First-principles data

Cs2RbTe2 (R-3m)
functional: r2SCAN+rVV10
magnetic moment: 0.00 μB per atom

MgC2O4Cl2 (C2)
functional: r2SCAN+rVV10
magnetic moment: 0.00 μB per atom

Sr2BiUTe2 (C2/m)
functional: PBE
magnetic moment: 0.50 μB per atom

KWN2 (I-42d)
functional: r2SCAN
magnetic moment: 0.00 μB per atom

CsPbSn (C2)
functional: r2SCAN
magnetic moment: 0.00 μB per atom

KMn2Cr2O8 (Cm)
functional: r2SCAN
magnetic moment: 0.00 μB per atom

Hf5Ni12 (I-4m2)
functional: r2SCAN
magnetic moment: 0.00 μB per atom

CsHgBr3 (Pm-3m)
functional: r2SCAN
magnetic moment: 0.00 μB per atom

kuksite (Pb3Zn3(TeO6)(PO4)2)
functional: r2SCAN+rVV10
magnetic moment: 0.00 μB per atom

K4La7Cl25 (P21/m)
functional: r2SCAN
magnetic moment: 0.00 μB per atom

ThHfBr2Cl6 (C2)
functional: r2SCAN+rVV10
magnetic moment: 0.00 μB per atom

NaCaPt2In (Imm2)
functional: r2SCAN
magnetic moment: 0.00 μB per atom

CsAu5Se3 (P-3m1)
functional: PBE
magnetic moment: 0.00 μB per atom

VFe3 (Immm)
functional: r2SCAN
magnetic moment: 1.39 μB per atom

K3Cu3P2 (R-3m)
functional: r2SCAN
magnetic moment: 0.00 μB per atom

ZrPt2Zn (Fm-3m)
functional: PBE
magnetic moment: 0.00 μB per atom